DFT results

When the band of the C-C stretch of CH3 bonded to C (mixed with the rock of CH3 bonded to C; the lower in wavenumber of 2 such; 4 modes per cell) at the reacting site after the step O-H* + Hf(NEt2)4 → O-Hf(NEt2)3* + HNEt2 on alpha-cristobalite SiO2 (101) surface carrying 4.9 × 10¹⁴ single silanols/cm² (in-plane cell area of 1.6 nm²) is calculated with PBEsol (remark: not checked against measurements; the product may have lower forms), the surface-normal component of the infrared intensity per cell is 6.9 km/mol.